{"compound": "ordered Ga0.875Al0.125P0.375As0.625", "space_group": "Cm", "system": "+3% uniaxial strain along [001]", "method": "GGA-PBE", "E_strain [meV atom⁻¹]": 6.839, "applied uniaxial stress (σ > 0 for tension) [GPa]": 3.286}
{"compound": "GaBNP", "space_group": "P-6m2", "system": "+2.4% biaxial strain in the (0001) plane, other dimensions held", "method": "PBE+D3(BJ)", "E_strain [meV atom⁻¹]": 28.20, "average in-plane stress (σxx + σyy)/2 (tensile > 0) [GPa]": 12.02}
{"compound": "Sr2CaTi2O7", "space_group": "I4mm", "system": "+1.5% biaxial strain in the (100) plane", "method": "rigid-ion Morse (force field)", "E_strain [meV atom⁻¹]": 4.087, "average in-plane stress (σxx + σyy)/2 (tensile > 0) [GPa]": 3.346}
{"compound": "TiO2(B)", "system": "-2% biaxial strain in the (001) plane", "method": "GFN1-xTB (tight binding)", "E_strain [meV atom⁻¹]": 8.394, "average in-plane stress (σxx + σyy)/2 (tensile > 0) [GPa]": -6.573}
{"compound": "PbTiS3", "space_group": "R3m", "system": "+3% uniaxial strain along [11-20], other dimensions held", "method": "LDA", "E_strain [meV atom⁻¹]": 6.097, "applied uniaxial stress (σ > 0 for tension) [GPa]": 2.993}
{"compound": "ordered CdGe0.5Si0.5O3", "space_group": "R3", "system": "+1.6% uniaxial strain along [0001]", "method": "r²SCAN", "E_strain [meV atom⁻¹]": 1.887, "applied uniaxial stress (σ > 0 for tension) [GPa]": 3.493}
{"compound": "β-Ge3N4", "space_group": "P63/m", "system": "+1.6% uniaxial strain along [0001]", "method": "PET-OMat-S+D3(BJ) (machine-learned potential)", "E_strain [meV atom⁻¹]": 3.586, "applied uniaxial stress (σ > 0 for tension) [GPa]": 5.669}
{"compound": "TiNb3C2N2", "space_group": "P3m1", "system": "+0.5% biaxial strain in the (0001) plane", "method": "PET-OMat-S (machine-learned potential)", "E_strain [meV atom⁻¹]": 0.946, "average in-plane stress (σxx + σyy)/2 (tensile > 0) [GPa]": 2.746}
{"compound": "ordered W0.25Mo0.75Te2", "space_group": "P-6m2", "system": "-1% uniaxial strain along [11-20]", "method": "LDA", "E_strain [meV atom⁻¹]": 1.033, "applied uniaxial stress (σ > 0 for tension) [GPa]": -1.390}
{"compound": "Zn2As3I", "space_group": "C2/c", "system": "-1.5% uniaxial strain along [010]", "method": "GGA-PBE", "E_strain [meV atom⁻¹]": 1.167, "applied uniaxial stress (σ > 0 for tension) [GPa]": -0.959}
{"compound": "Sr2ZrSnO6", "space_group": "C2/m", "system": "+0.75% biaxial strain in the (001) plane", "method": "SevenNet-0 (machine-learned potential)", "E_strain [meV atom⁻¹]": 1.212, "average in-plane stress (σxx + σyy)/2 (tensile > 0) [GPa]": 1.828}
{"compound": "Li4ZrS3O", "space_group": "Cmc21", "system": "+0.8% uniaxial strain along [100]", "method": "PET-MAD-S 1.6 (machine-learned potential)", "E_strain [meV atom⁻¹]": 0.178, "applied uniaxial stress (σ > 0 for tension) [GPa]": 0.417}
{"compound": "ordered Sn0.5Ge0.5", "space_group": "P3m1", "system": "+2% biaxial strain in the (0001) plane", "method": "PET-OMAD-S (machine-learned potential)", "E_strain [meV atom⁻¹]": 6.674, "average in-plane stress (σxx + σyy)/2 (tensile > 0) [GPa]": 1.852}
{"compound": "Mg2NCl", "space_group": "R-3m", "system": "+4.5% shear strain between [11-20] and [1-100]", "method": "GGA-PBEsol", "E_strain [meV atom⁻¹]": 7.541, "τ_shear [GPa]": 3.860}
{"compound": "ordered In0.5Ga0.5N", "space_group": "P-4m2", "system": "+1% uniaxial strain along [110]", "method": "GFN1-xTB (tight binding)", "E_strain [meV atom⁻¹]": 0.358, "applied uniaxial stress (σ > 0 for tension) [GPa]": 0.767}
{"compound": "Cd2HgS3", "space_group": "P3m1", "system": "+2% biaxial strain in the (0001) plane, other dimensions held", "method": "Stillinger-Weber (force field)", "E_strain [meV atom⁻¹]": 9.213, "average in-plane stress (σxx + σyy)/2 (tensile > 0) [GPa]": 2.860}